Crystal; Symmetry; Theory; Magnetic moment [μB/atom]
Ba2La4CuPtO10; Cmmm; r2SCAN+U; 0.06
V₄MoSn; P4/mmm; r2SCAN; 0.00
Ce₂PO₂; P-3m1; r2SCAN; 0.00
FeAlAm₃S₇; P6₃; r2SCAN; 1.17
BaPd6O12; C2/m; r2SCAN; 0.11
Na₄CrNp₃N₈; C2/m; r2SCAN; 0.44
K₃Pu₃SbS₈; R-3m; r2SCAN+rVV10; 0.93
Ba₄Os₆O₁₈Cl; I23; r2SCAN; 0.00